substitutional nitrogen impurity (N_O) in amorphous InGaZnO$_4$, O position with first-shell Ga at 1.89, 1.89 Å and In at 2.20 Å in the undefected host, E$_F$ at the CB minimum, (1/2)N$_2$ and (1/2)O$_2$ as energy references by r2SCAN meta-GGA (remark: a learned potential made the glass; not checked against measurements, and a related check on crystals missed; a single hole may be bound too weakly; one site in one model) => formation energy (charge 0) 4.44 eV
amorphous In-Ga-Zn oxide (In:Ga:Zn = 5:1:3), In atom (bonded to 5 O; to 6 O without the defect; 2.50 Å from the defect) at an O vacancy holding one H (charge +1; as H on metal; the missing O was bonded to 3 In and 1 Zn; nearest metals Zn at 1.8 Å, In at 2.2 Å, In at 2.3 Å, In at 2.5 Å and In at 3.6 Å) by r2SCAN meta-GGA (remark: such values missed their lab check, which had only other elements; a learned potential made the glass) => quadrupole coupling C_Q of ¹¹⁵In 182 MHz, field-gradient asymmetry η 0.61
the reaction Al(acac)* → Al* + acac* on Al/Rh-terminated RhAl(110), acac: acetylacetonate by RPBE//rev-vdW-DF2 (remark: this method puts whole depositions too far uphill) => reaction energy (each species adsorbed separately) 2.48 eV
gaseous TaCl(OH), name: chloro(hydroxo)tantalum by ωB97M-V//ωB97X-D3(BJ) (remark: a ground state's spin is unsure) => change in the cation's energy on relaxing from the neutral's geometry -0.41 eV, change in the anion's energy on relaxing from the neutral's geometry -0.01 eV
β-Si3N4(0001) with 6.0 NH2 and 6.0 NH per nm², reaction N-AlMe(OiPr)* + NH3 → N-Al(NH2)(OiPr)* + CH4 (co-reactant's ligand exchange; following N-H* + AlMe2(OiPr) → N-AlMe(OiPr)* + CH4; the grafted Al is bonded to one N and two NH2 of the surface), 1.50 nm² cell by RPBE//r2SCAN+rVV10 (remark: not checked against measurements) => adsorption energy before reaction (negative if bound) -0.06 eV, reaction energy (from the separated reactants to the separated products) -0.86 eV, reaction energy (from the separated reactants to the adsorbed products, before desorption) -0.77 eV, desorption energy of the gaseous product -0.09 eV
TiAl (P4/mmm), F$_{i}$, p(F$_2$) = 1 bar, compound formation neglected by RPBE on rescaled r2SCAN geometries (remark: not checked against measurements; run without spin, though r2SCAN would give the crystal moments; beyond the dilute limit, so only a formal value) => log10 of the solubility in F atoms per host atom (100 °C) 14.7, log10 of the solubility in F atoms per host atom (400 °C) 6.2, log10 of the solubility in F atoms per host atom (800 °C) 2.3
aqueous [BiF(H2O)7]²⁺, dodecahedral, singlet by ωB97M-V/SMD//B3LYP-D4 with no outer waters => intrinsic atomic orbital charge on Bi 1.85 e, intrinsic atomic orbital charge on the F ligand -0.70 e, mean intrinsic atomic orbital charge per water ligand 0.12 e, intrinsic atomic orbital charge on the most positive H 0.433 e
InP, Si$_{In}$, charge +1, defect conc. 1E20 cm-3, w/o free-carrier scattering by r2SCAN + T-matrix and Boltzmann transport (remark: this method missed its lab check on dopants that give free carriers; the defect's scattering is probably a little low) => mean phonon-defect scattering rate (0.5 THz) 0.044 ns⁻¹, mean phonon-defect scattering rate (1 THz) 0.94 ns⁻¹, mean phonon-defect scattering rate (1.5 THz) 8.1 ns⁻¹, mean phonon-defect scattering rate (2 THz) 29 ns⁻¹, mean phonon-defect scattering rate (3 THz) 93 ns⁻¹
H-covered Ru(0001) (θ = 1 ML, fcc sites), C atom (in C6H19N2Si, which has no bond to the surface; bonded to 3 H and Si; C-Si 1.87 Å) of reacted SiMe2(NMe2)2 (turned into C6H19N2Si (with H from the slab, with no bond to the surface)), θ = 0.99 nm⁻² by r2SCAN+rVV10 (remark: other products may be lower) => bond length C-H 1.09 Å, height above the adsorbate-free surface's top heavy atom 6.2 Å
the gas-phase reaction HCl + cyclo[CH2SiH2CH2SiH2] → CH3SiH2CH2SiH2Cl, second reactant: a molecular model of a carbosilane ring of two Si; surface modeled: a low-k organosilicate by transition-state theory with Eckart tunneling on ωB97M-V//ωB97X-D3(BJ) (remark: not checked against measurements) => log10 of the reaction probability per collision (100 °C, high-pressure limit) -19.3, log10 of the reaction probability per collision (200 °C, high-pressure limit) -16.0, log10 of the reaction probability per collision (300 °C, high-pressure limit) -13.8, log10 of the reaction probability per collision (400 °C, high-pressure limit) -12.2
amorphous In-Ga-Zn oxide (In:Ga:Zn = 2:1:2), O atom (bonded to 2 In and 1 Zn at 1.86 to 2.09 Å), defect-free, quenched sample 1 by HSE06 on r2SCAN geometries (remark: such values missed their lab check; a learned potential made the glass) => quadrupole coupling C_Q of ¹⁷O 4.54 MHz
single N_Si defect 5.1 Å beneath the Si-terminated PtSi(011) surface, lattice constants ordered b < a < c, nitrogen displaced from the site upon relaxation by rev-vdW-DF2 (remark: a whole plane shifted sideways, so it may depend on the slab's size) => height of N above the clean surface's top atoms -3.05 Å, displacement of N from the lattice site 2.24 Å, distance from N to the nearest Si 1.74 Å, distance from N to the nearest Pt 2.06 Å, Bader charge of N -1.71 e, largest displacement of a host atom 0.51 Å
Y3Cu4Ge4 (Immm), r2SCAN structure, axes a < b < c by r2SCAN meta-GGA => ballistic conductance per area (across the (001) plane) 0.184 ×10¹⁵ S/m², ballistic conductance per area (across the (100) plane) 0.292 ×10¹⁵ S/m², ballistic conductance per area (across the (010) plane) 0.219 ×10¹⁵ S/m², ballistic conductance per area (across the (110) plane) 0.289 ×10¹⁵ S/m², ballistic conductance per area (across the (101) plane) 0.289 ×10¹⁵ S/m², ballistic conductance per area (across the (011) plane) 0.223 ×10¹⁵ S/m²
gas-phase dissociation Nb(OMe)2 → Nb(OMe) + OCH3 by PBE0-D3(BJ)//ωB97X-D3(BJ) (remark: not checked against measurements) => bond dissociation energy at 0 K 4.99 eV
disordered RuO2 layer on Ru(0001), with 3.8 OH per nm² (a model of ruthenium's native oxide), reaction HfCl4 → HfCl3* + Cl*, 1.57 nm² cell, gas at 10 Pa by transition-state theory on optB88-vdW//r2SCAN+rVV10 (remark: r2SCAN+rVV10 missed its lab check on sticking probabilities; a structure isn't fully relaxed; from a constrained structure, not a true saddle; includes a change of the surface's moments; its electronic state is in doubt; one patch of a glass that a learned potential made; the product can fall back, so it assumes a further step that takes 1 s; with estimated vibrations) => log10 of the net rate per site in s⁻¹, ignoring competing reactions (150 °C) 3.2, log10 of the net rate per site in s⁻¹, ignoring competing reactions (250 °C) 2.4, log10 of the net rate per site in s⁻¹, ignoring competing reactions (350 °C) 1.8, log10 of the net rate per site in s⁻¹, ignoring competing reactions (450 °C) 0.5
slab model of the orthorhombic Pca21 ZrO$_2$ (001) surface (free-standing, 6 cation layers), c as the polar axis, each termination takes up 1 H$_2$O per cell of area 27 Å², terminations named for their as-cleaved polarity by one-shot HSE06 on r2SCAN+rVV10 orbitals and geometries (remark: the same calculation in r2SCAN+rVV10 missed its lab check; the film left that phase as it relaxed, and what it became depends on the search; rough, as the bare film leaves this phase) => energy change from the bare film (per H2O taken up, negative if favorable) -1.704 eV